First-principles data

MgLu2GeO6 (R3); PBEsol; mean atomic volume 11.1 Å³/atom
triclinic Na2CdZn3AlGaO8 (P1); MACE-MPA-0 (machine-learned potential) (remark: without LO-TO splitting); highest optical phonon frequency at Γ 684 cm⁻¹